According to r²SCAN, YCo3 (Cmcm) has a ΔEf of -0.09 eV atom⁻¹. At the r²SCAN level, Er4P3I (P63/mmc) shows a ΔEf of -1.67 eV atom⁻¹. At the r²SCAN level, defect chalcopyrite HgGa2S4 (I-4) shows a ΔEf of -0.68 eV atom⁻¹. At the r2SCAN+rVV10 level, Pt3In2 (P63/mmc) shows a ΔEf of -0.57 eV atom⁻¹. According to HSE06+D3, chalcopyrite GaAs0.5P0.5 has a ΔEf of -0.46 eV atom⁻¹. According to GGA-PBEsol, LaMgNi2 (Pmma) has a ΔEf of -0.25 eV atom⁻¹. At the r2SCAN0 level, Sr4Ca11MgO16 (I4/mmm) shows a ΔEf of -3.05 eV atom⁻¹. At the GGA-PBEsol level, Sc4TlAl (P-6m2) shows a ΔEf of -0.35 eV atom⁻¹.